* orthorhombic HfZrV₆Ge₄ (Amm2, orthorhombic), ε_biax = +2.4% in the (001) plane, all other strains zero: HSE06 energy relative to the unstrained cell 20.43 meV/atom, mean in-plane stress, positive in tension 8.506 GPa
* rhombohedral IrIn₆O₁₂ (R3̄, rhombohedral), uniaxially strained by +1% along [0001]: N12 energy relative to the unstrained cell 0.604 meV/atom, uniaxial stress, positive in tension 1.772 GPa